{"compound": "Ti(CH3CH(CH3)O)3(NH3) adsorbed on N/Ti-terminated TiN(100)", "method": "rev-vdW-DF2", "shortest adsorbate-to-substrate Ti–N bond distance [Å]": 1.94, "d_min(Ti_ads-Ti_surf) [Å]": 2.88, "shortest adsorbate-to-substrate O–Ti bond distance [Å]": 2.11, "r_max(C–C), adsorbate-internal bonds [Å]": 1.53, "longest Ti-O bond length in the adsorbate [Å]": 1.99, "C–O bond length in the adsorbate [Å]": 1.42}